First-principles data

formula & symmetry & system & theory & frequency below which heat is carried (50%) [cm-1] & frequency below which heat is carried (90%) [cm-1] \\
\hline
Sr2Mn3Sb2O2 & I4/mmm & at 300 K & r2SCAN & 58 & 189 \\
TmWO$_{4}$Cl & #2 & calculated at 300 K & r2SCAN & 41 & 191 \\
NaBO$_{2}$ & #167 & calculated at 300 K & r2SCAN & 68 & 197 \\
MgZrPt2Sb2 & I-42d & at 300 K & r2SCAN & 46 & 88 \\
Ca$_{3}$GeO & #62 & calculated at 300 K & r2SCAN & 95 & 299 \\
Sr$_{2}$Mn$_{2}$O$_{4}$Se & #62 & calculated at 600 K & r2SCAN & 46 & 425 \\
La$_{2}$TeO$_{6}$ & #19 & calculated at 600 K & r2SCAN & 45 & 110 \\
rutile MgF2 & P42/mnm & at 300 K & r2SCAN & 154 & 320 \\
NiGa2TeO6 & C2/c & at 300 K & r²SCAN+U & 55 & 146 \\
ordered Rb$_{0.375}$K$_{0.625}$H & #166 & calculated at 300 K & r2SCAN & 40 & 101 \\
SnSe (tin selenide) & #11 & calculated at 300 K & r²SCAN+rVV10 & 43 & 127 \\
Cs$_{2}$Y$_{2}$PaSe$_{6}$ (cesium yttrium protactinium selenide) & #12 & calculated at 300 K & r²SCAN+rVV10 & 33 & 116 \\